DFT results

TiB2C2 [Pnnm] by r²SCAN => ρ 4.06 g/cm³, cohesive energy of the solid 6.30 eV atom⁻¹, DOS(EF) 0.15 per eV per atom